DFT results

Formula; System; Method; Remark; Result
amorphous indium gallium zinc oxide with an atomic ratio of In:Ga:Zn = 5:1:3; "Zn atom (bonded to 6 O; to 5 O without the defect; 2.92 Å from the defect) at interstitial H (charge -1; as a hydroxyl; nearest metals Ga at 2.3 Å, Zn at 2.4 Å, In at 2.7 Å, Zn at 2.8 Å and In at 2.9 Å)"; r²SCAN; "such values missed their lab check; a learned potential made the glass; it may ionize in a larger cell; metals trap two of the electrons, and in HSE06 such forms are almost never as stable as charge +1; includes a lasting rearrangement of the glass"; "QCC C_Q for Zn-67 15.5 MHz; η (EFG) 0.89"
In-Zn-O in the amorphous phase (In:Zn at. ratio 5:1); Zn atom (bonded to 5 O at 2.00 to 2.32 Å), no defects, quench #7; HSE06 on r²SCAN geometries; "such values missed their lab check; a learned potential made the glass"; QCC C_Q for Zn-67 24.8 MHz